DFT results

sodium hafnium nitride NaHf2N3 [P63/mmc, No. 194] / r2SCAN / density: 9.24 g/cm3 / signed distance to the hull of all other phases (positive above): 8 meV/atom / crystal binding energy relative to isolated atoms: 6.35 eV per atom
copper tantalum tungsten sulfide CuTaW3S8 [P63/mmc, No. 194] / r2SCAN / density: 7.67 g/cm3 / signed distance to the hull of all other phases (positive above): 43 meV/atom / crystal binding energy relative to isolated atoms: 5.45 eV per atom
manganese cobalt boride MnCo3B2 [Fmm2, No. 42] / r2SCAN / density: 7.90 g/cm3 / signed distance to the hull of all other phases (positive above): 19 meV/atom / crystal binding energy relative to isolated atoms: 5.21 eV per atom / DOS at the Fermi level: 0.51 per eV per atom
Ga2O3 [P-3], no spin / r2SCAN+rVV10 / density: 5.76 g/cm3 / crystal binding energy relative to isolated atoms: 4.94 eV per atom [experiment: Ga2O3 (C2/m): cohesive energy 4.94 eV per atom (heats of formation); Ga2O3 (α, R-3c): density 6.4 g/cm³]
NiAg4Sn4 intermetallic [P-6m2, No. 187] / r2SCAN / density: 8.49 g/cm3 / signed distance to the hull of all other phases (positive above): 89 meV/atom / crystal binding energy relative to isolated atoms: 3.20 eV per atom / DOS at the Fermi level: 0.34 per eV per atom
Hg8Cd7PdO16 [P21/m], no spin / HSE06 / density: 8.71 g/cm3
Cu1 Li1 Nd3 O28 S4 Sn1 Te4 [P1, No. 1] / r2SCAN+U / density: 4.91 g/cm3
Ni3GeN [Cmcm] / PBEsol / density: 8.39 g/cm3 / signed distance to the hull of all other phases (positive above): 224 meV/atom / DOS at the Fermi level: 0.81 per eV per atom
rhenium aluminum silicide ReAlSi [I4mm, No. 107] / r2SCAN / density: 9.92 g/cm3 / signed distance to the hull of all other phases (positive above): 14 meV/atom / crystal binding energy relative to isolated atoms: 5.78 eV per atom
4H-NbSe2 [P-6m2] / r2SCAN+rVV10 / density: 6.20 g/cm3 / signed distance to the hull of all other phases (positive above): -47 meV/atom / crystal binding energy relative to isolated atoms: 5.07 eV per atom / DOS at the Fermi level: 0.34 per eV per atom [experiment: density 6.28 g/cm³ (layered hexagonal)]
In8Al4SbAs11 [P1] / r2SCAN+rVV10 / density: 5.13 g/cm3 / crystal binding energy relative to isolated atoms: 3.44 eV per atom
Tb4Ru7Si6 [Im-3m] / r2SCAN / density: 8.96 g/cm3 / signed distance to the hull of all other phases (positive above): 166 meV/atom / DOS at the Fermi level: 0.51 per eV per atom
silver nickel oxide AgNiO2 [P21/m, No. 11] / r2SCAN / density: 7.08 g/cm3 / signed distance to the hull of all other phases (positive above): 46 meV/atom / crystal binding energy relative to isolated atoms: 4.06 eV per atom / DOS at the Fermi level: 0.06 per eV per atom
Al1 Ga1 Rb1 S4 Tl1 [C2/c, No. 15] / r2SCAN / density: 4.13 g/cm3 / signed distance to the hull of all other phases (positive above): -4 meV/atom / crystal binding energy relative to isolated atoms: 3.78 eV per atom
cesium platinum hafnium telluride Cs2PtHfTe4 [P2/m, No. 10] / r2SCAN / density: 6.37 g/cm3 / signed distance to the hull of all other phases (positive above): 178 meV/atom / crystal binding energy relative to isolated atoms: 3.69 eV per atom
actinium germanide AcGe3 [R-3m, No. 166] / r2SCAN / density: 7.79 g/cm3 / signed distance to the hull of all other phases (positive above): 118 meV/atom / crystal binding energy relative to isolated atoms: 4.20 eV per atom / DOS at the Fermi level: 0.45 per eV per atom